Compound & System & Theory & Remark & Share of Ba in the conduction band edge \\
\hline
Ba-substituted rocksalt MgO (4 Ba_Mg per 16-f.u. cell) & one quasi-random cell, stress-free, space group P1 & r2SCAN+rVV10 & not checked against measurements; the rock-salt cell is probably only metastable; the rock-salt cell is partly reconstructed & 0.16 \\